First-principles data

When CdI₃ in Pmmn is calculated with r2SCAN+D4, the computed band gap is 0.00 eV.

When SnS (orthorhombic, Pnma) is measured, the hole mass is 0.95 m_e (density-of-states). When SnS (stannous sulfide) in P2₁/m is calculated with r2SCAN, averaged at 300 K, the mean hole mass is 0.20 mₑ.

We ran GGA-PBEsol on Ba₂PtBi₂ in Immm and found that its density is 8.92 g/cm³ and its states at Fermi level is 0.31 per eV per atom.

We ran r2SCAN+rVV10 on Cd3AsI3 in Pmm2 and found that its volume is 36.4 Å³/atom.

When TiMoP in P6̄2m is calculated with r²SCAN, the formation energy is -0.99 eV/atom.

We ran r2SCAN+rVV10, averaged at 300 K on AgHgSI in Pna2₁ and found that its mean hole mass is 1.98 mₑ.

When HfO in Pm-3m is calculated with r²SCAN, the volume is 13.7 Å³/atom.

In experiments on ThAl3 (P63/mmc), the density is 6.14 g/cm³ (hexagonal, powder, experimental density; X-ray density is identical). When ThAl₃ in P6₃/mmc is calculated with r²SCAN, the density is 6.13 g/cm³, the energy above competing phases is -35 meV/atom, the cohesive energy is 4.61 eV/atom and the states at Fermi level is 0.55 per eV per atom.

We ran r2SCAN with independent particles and HSE06's gap, at long wavelengths on CaNH (calcium imide) in R3m (gap: HSE06, wavelength: 589, thickness: 500) and found that its long-wave refractive index by independent particles is 2.02 and its long-wave birefringence by independent particles is 0.068.

We ran r²SCAN on CsLi₂AcF₆ in Fm3̄m (remark: without LO-TO splitting) and found that its highest zone-center phonon frequency is 420 cm-1.

We ran r2SCAN+rVV10 on SrAsBr in P2₁/m and found that its net magnetic moment is 0.00 μB/atom.

We ran G0W0 with spin-orbit coupling on KNa₂Bi₃F₁₂ in P3 and found that its computed band gap is 6.74 eV.

We ran r²SCAN on AlRh(BO₃)₂ in R3̄ and found that its net magnetic moment is 0.00 μB/atom.

We ran r2SCAN+rVV10 on Zn₂GaTe₂Cl₃ in Cm and found that its density is 4.13 g/cm³ and its cohesive energy is 2.86 eV/atom.

Measurements on NiB (Cmcm) find a density of 7.13 g/cm³ (CrB type). When CrB-type nickel monoboride is calculated with r²SCAN, the density is 7.31 g/cm³, the energy above competing phases is 2 meV/atom, the cohesive energy is 5.67 eV/atom and the states at Fermi level is 0.26 per eV per atom.

When RbCaAg₂Te₄ in I4mm is calculated with r2SCAN+rVV10, the density is 5.99 g/cm³, the energy above competing phases is 29 meV/atom, the cohesive energy is 3.20 eV/atom and the states at Fermi level is 0.24 per eV per atom.

When CaCu₃Zn₂ in Amm2 is calculated with r2SCAN, from the optical spectrum, the plasma energy of the free electrons is 7.02 eV.

When Bi₂Br₃Cl₃ in P3̄1m is calculated with r2SCAN+rVV10, the volume is 33.1 Å³/atom.

We ran GGA-PBEsol on LiMgAg in I4mm and found that its volume is 17.1 Å³/atom.

When ZrRe2H4 in I41/a is calculated with r²SCAN, the highest vibration at Γ, without the longitudinal shift is 1528 cm⁻¹ and the lowest optical vibration is -46 cm⁻¹.

When Na₄Mg₄Bi₃Sb in Pmc2₁ is calculated with r²SCAN, the net magnetic moment is 0.00 μB/atom.

We ran vdW-DF3-opt2 on Na₂BeZnP₂ in Ibam and found that its density is 2.97 g/cm³ and its energy above competing phases is 30 meV/atom.

We ran r2SCAN+rVV10, at 0 K, by one route on ScO(OH) (scandium oxide hydroxide) in R3m and found that its spontaneous polarisation is 45.2 μC/cm².

When CaZnSi in P6₃/mmc is calculated with r²SCAN, the phonon-limited resistivity at 300 K along the best direction in r2SCAN is 67.25 μΩ cm, the ratio of the highest to the lowest resistivity by direction in r2SCAN is 1.88, the phonon-limited resistivity at 77 K by Ziman's formula in r2SCAN is 10.64 μΩ cm, the rise of the phonon-limited resistivity with temperature at 300 K is 0.37 % per K, the Drude lifetime of the electrons at 300 K in r2SCAN is 27.3 fs and the plasma energy in r2SCAN is 1.50 eV.